- NaBeSb [P63/mmc], -2.4% biaxial strain in the (0001) plane: GGA-PBEsol lowest zone-centre optic mode frequency (negative when imaginary) 48.97 cm⁻¹
- Sb2S3, sheet: WC lowest zone-centre optic mode frequency (negative when imaginary) 55.16 cm⁻¹
- ordered In0.25Ga0.75Te [P3m1]: LDA lowest zone-centre optic mode frequency (negative when imaginary) 17.12 cm⁻¹
- wurtzite AlAs [P63mc]: PBE+D3(BJ) lowest zone-centre optic mode frequency (negative when imaginary) 66.85 cm⁻¹
- calcite-type ScBO3 [R-3c], on the lattice of InBO3: GGA-PBEsol lowest zone-centre optic mode frequency (negative when imaginary) 191.0 cm⁻¹
- RuAsSb [Pmn21]: r²SCAN lowest zone-centre optic mode frequency (negative when imaginary) 100.1 cm⁻¹
- ZnCd3Se4 [I-42m], -2.4% uniaxial strain along [110]: PBE+D3(BJ) lowest zone-centre optic mode frequency (negative when imaginary) 29.69 cm⁻¹
- Mo4FeSe8 [F-43m]: MACE-MPA-0 (machine-learned potential) lowest zone-centre optic mode frequency (negative when imaginary) 52.71 cm⁻¹
- Zr5SiN8 [I-4]: LDA lowest zone-centre optic mode frequency (negative when imaginary) -71.93 cm⁻¹, average high-frequency dielectric constant 9.175, orientationally averaged refractive index in the long-wavelength limit 3.029
- ordered Ge0.2Si0.8C [P3m1]: GGA-PBE lowest zone-centre optic mode frequency (negative when imaginary) 132.0 cm⁻¹
- InAlO3 [R32], uniaxially strained by +1.5% along [0001]: GGA-PBEsol lowest zone-centre optic mode frequency (negative when imaginary) 150.0 cm⁻¹, average high-frequency dielectric constant 4.129, orientationally averaged refractive index in the long-wavelength limit 2.032, ne − no -0.068
- Co3NiCu3Hg [P-6m2]: PET-OMat-S (machine-learned potential) lowest zone-centre optic mode frequency (negative when imaginary) 65.52 cm⁻¹
- ordered Sn0.25Si0.25Ge0.5 [R3m]: PET-OMat-S (machine-learned potential) lowest zone-centre optic mode frequency (negative when imaginary) 52.27 cm⁻¹
- MgAl [R-3m], -3% uniaxial strain along [1-100], other dimensions held: PET-OMat-S (machine-learned potential) lowest zone-centre optic mode frequency (negative when imaginary) 140.9 cm⁻¹
- rhombohedral Bi [R-3m], at 6 GPa: GGA-PBE lowest zone-centre optic mode frequency (negative when imaginary) 58.91 cm⁻¹
- α-mercuric iodide, (001)-plane biaxial strain: -2.4%: PBE+D3(BJ) lowest zone-centre optic mode frequency (negative when imaginary) 12.36 cm⁻¹
- NaGe3 [Pm-3m]: PET-OMAD-S (machine-learned potential) lowest zone-centre optic mode frequency (negative when imaginary) -91.60 cm⁻¹
- Zn2GeO3 [P3m1]: LDA lowest zone-centre optic mode frequency (negative when imaginary) -41.02 cm⁻¹
- hcp Co [P63/mmc]: GGA-PBE lowest zone-centre optic mode frequency (negative when imaginary) 147.1 cm⁻¹
- LaFeAl2O6 [I-42m]: PET-OMat-S (machine-learned potential) (remark: not the ground state) lowest zone-centre optic mode frequency (negative when imaginary) -220.4 cm⁻¹
- h-scandium nitride [P63/mmc], -3% strain along [0001], no Poisson relaxation: revPBE+D3(BJ)-ATM lowest zone-centre optic mode frequency (negative when imaginary) 286.6 cm⁻¹
- ordered Ge0.25Si0.75 [P-4m2], (100) biaxial strain, ε∥ = +3.6%, ε⊥ = 0: GGA-PBE lowest zone-centre optic mode frequency (negative when imaginary) 132.7 cm⁻¹
- ScTaAg2Ga2 [Pmc21]: MACE-MPA-0 (machine-learned potential) lowest zone-centre optic mode frequency (negative when imaginary) 63.48 cm⁻¹
- ordered Mg0.5Cd0.5Ag [Fm-3m]: vdW-DF-C09 lowest zone-centre optic mode frequency (negative when imaginary) 104.9 cm⁻¹
- Pb2TiSnO6 [I4/m]: SevenNet-0 (machine-learned potential) lowest zone-centre optic mode frequency (negative when imaginary) -67.26 cm⁻¹
- ordered W0.5Mo0.5N [Pmm2]: LDA lowest zone-centre optic mode frequency (negative when imaginary) 119.8 cm⁻¹
- YSc3Al3N7 [R3m]: PET-OMAD-S (machine-learned potential) lowest zone-centre optic mode frequency (negative when imaginary) 88.15 cm⁻¹
- boron nitride [P-6m2], (0001)-plane biaxial strain: +2%: rev-vdW-DF2 lowest zone-centre optic mode frequency (negative when imaginary) 56.19 cm⁻¹
- Cu5NiO8 [R-3m]: MACE-MPA-0 (machine-learned potential) lowest zone-centre optic mode frequency (negative when imaginary) 125.9 cm⁻¹
- antiperovskite Sr3NP [Pm-3m]: MACE-MPA-0 (machine-learned potential) lowest zone-centre optic mode frequency (negative when imaginary) -45.11 cm⁻¹
- HAlO2 [Pnnm]: GGA-PBEsol lowest zone-centre optic mode frequency (negative when imaginary) -267.0 cm⁻¹, average high-frequency dielectric constant 3.260
- δ′-niobium nitride [P63/mmc]: GGA-PBEsol lowest zone-centre optic mode frequency (negative when imaginary) 179.7 cm⁻¹